DFT results

CH2CHOH adsorbed on Ir(111)
functional: r²SCAN+rVV10//rev-vdW-DF2
remark: the same calculation in rev-vdW-DF2 missed its lab check on binding energies
harmonic-oscillator adsorption free energy at 10 Pa, 200 °C: -0.44 eV
harmonic-oscillator adsorption free energy at 10 Pa, 300 °C: -0.15 eV
harmonic-oscillator adsorption free energy at 10 Pa, 400 °C: 0.13 eV